Calculated properties

r2SCAN+rVV10, harmonic predicts that AgBr4KNa2 (No. 119) (element: Ag) has a 1D u_rms(Ag) at 298 K (r2SCAN) of 0.226 angstrom.

r2SCAN+rVV10 predicts that indium(I) bromide (InBr) (No. 221) has a formation energy from the elements of -0.69 eV per atom. Measurements on InBr (Cmcm) find a formation enthalpy of -41.9 kcal/mol (298 K).

r²SCAN gives Mg2B3C (P-6m2) a formation energy from the elements of -0.10 eV per atom.

r2SCAN+rVV10 gives cadmium phosphorus triselenide (Cd2P2Se6) (No. 148) a splitting between the top two valence bands at the VBM of 0.59 eV, a smallest splitting between the lowest and next conduction bands near the conduction band minimum of 0.80 eV, a minimum energy spacing between the highest and second-highest valence bands near the band edge of 0.25 eV, an energy separation between the CBM and the opposite-spin conduction band edge of 0.00 eV, an energy separation between the VBM and the opposite-spin valence band edge of 0.00 eV and an average in-plane hole effective mass of 0.62 m0.

HSE06 gives K3Cu3P2 (R-3m) a computed Eg (direct) of 2.08 eV.

HSE06 predicts that Ag2SnTe4Tl2 (No. 21) has a computed Eg of 0.27 eV.

r2SCAN with independent particles and HSE06's gap, at long wavelengths gives GaGeP (Pmn21) (gap: HSE06, wavelength: 589, thickness: 500) an independent-particle refractive index in the long-wavelength limit of 3.31 and an independent-particle birefringence Δn in the long-wavelength limit of 0.045.

r²SCAN predicts that BiIrZr (No. 216) has a magnetization M of 0.00 Bohr magnetons per atom.

r²SCAN gives As2LiO7Sc (No. 5) a pressure derivative of the highest zone-centre vibrational frequency of 6.26 cm⁻¹ per GPa, a mode Grüneisen parameter of the highest-frequency zone-center phonon of 0.63, a pressure coefficient of the highest-frequency Raman-active mode of 6.26 cm⁻¹ per GPa, a smallest zone-centre mode Grüneisen parameter γi (ω > 50 cm⁻¹) of -1.70, a bulk modulus under hydrostatic pressure of 94 GPa and a frequency of the highest optical mode at q = 0 neglecting LO–TO splitting of 935 cm^-1.

r2SCAN+rVV10 predicts that YCo2Si2 (I4/mmm) has a formation energy from the elements of -0.78 eV per atom.

r²SCAN gives FeB-type MnB (Pnma) a maximum atomic magnetic moment μ_max of 2.15 μB, a μ_0M_s of 1.46 T, an absolute spin polarisation at the Fermi level of 28 % and a FM stabilisation energy against the most favourable competing order of 114 meV per magnetic atom. Measurements on it find a saturation moment per atom of 0.915 μB (FeB type).

r²SCAN gives Rb2NiH4 (I4/mmm) a cell volume per atom of 19.8 A^3/atom.